DFT results

We ran DFT-PBE on orthorhombic CoCu₄NiSn₂ in Amm2, no. 38 and found that its cell volume per atom is 13.9 Å³ per atom.

We ran PET-OMat-S (machine-learned potential) on MnFePd3Ni3 in Pmm2 (+2.4% uniaxial strain along [001], other dimensions held) and found that its ΔE vs. the undeformed cell is 4.939 meV per atom and its σ (uniaxial, tension positive) is 4.940 GPa.

We ran DFT-PBE on tetragonal Al₂FeLa₃O₉ in P4/mmm, no. 123 (uniaxially strained by +1.5% along [001]) and found that its unit-cell edge length a is 3.801 Å, its unit-cell parameter c is 11.70 Å, its crystallographic density D_x is 6.590 g/cm3, its mean nearest-neighbour (NN) spacing is 2.064 Å, its shortest O nearest-neighbour distance is 1.900 Å and its maximum first-shell bond length around oxygen is 1.994 Å.

We ran PET-OMat-S (machine-learned potential) on monoclinic Ge₃N₈Si₃ in Pm, no. 6 (+2% (010) biaxial strain) and found that its ΔE vs. the undeformed cell is 12.72 meV per atom and its mean in-plane normal stress in the tension-positive convention is 8.592 GPa.

We ran DFT-PBE on cubic Ru₃Ta in Pm-3m, no. 221 and found that its elastic stiffness c44 is 172.5 GPa, its Poisson's ratio (Hill) is 0.298, its longitudinal sound speed in the polycrystalline material is 5.775 km/s, its polycrystalline shear wave velocity is 3.099 km/s and its θ_D from the mean sound velocity is 419.7 K.

When PbMgSeTe in P3m1 is calculated with DFT-PBE (remark: without LO-TO splitting), the highest-frequency Γ mode without LO–TO splitting is 257 cm⁻¹.

When CaMnBiBr in Pmm2 is calculated with DFT-r2SCAN (remark: not the ground state; doubtful: it includes the strain energy of another functional's geometry), the heat of formation is -0.87 eV per atom.

When trigonal CuMo₂ in P-3m1, no. 164 is calculated with EAM (force field), the G_VRH is 36.70 GPa, the E_VRH is 99.56 GPa, the elastic stiffness c11 is 157.5 GPa, the elastic stiffness c12 is 102.7 GPa, the elastic stiffness c13 is 77.22 GPa and the elastic stiffness c33 is 211.8 GPa.